Computed values

Formula  Case  Method  r(Al-N), leaving ligand, reactant geometry [angstrom]  Cumulative Wiberg-Mayer bond order of the leaving ligand to the remaining fragment  Relaxed bond force constant k_relaxed for the bond that dissociates [N/m]  Bader charge of the leaving ligand in the reactant [e]  non-ZPE-corrected dissociation energy to fragments in their unrelaxed geometries [kJ/mol]
gas-phase reaction AlCl(NMe2)2 → AlCl(NMe2) + NMe2  -  PBE0-D3(BJ)  1.766  0.88  395  -0.79  375
gas-phase reaction AlMe2(NSi2H6) → AlMe2 + NSi2H6  NSi2H6: disilylamido  PBE0-D3(BJ)  1.808  0.82  312  -0.83  487
the gas-phase reaction AlMe2Cl(NMe3) → AlMe2Cl + NMe3  -  PBE0-D3(BJ)  2.062  0.39  112  0.02  177
gas-phase reaction Al(NMe2) → Al + NMe2  -  PBE0-D3(BJ)  1.804  0.97  319  -0.82  360
gas-phase reaction AlMe2(NHMe) → AlMe2 + NHMe  -  PBE0-D3(BJ)  1.776  0.95  377  -0.81  423